Computed values

Zn3Sc2Ge (Fmmm, orthorhombic) | HSE06 | volume: 17.4 Å³/atom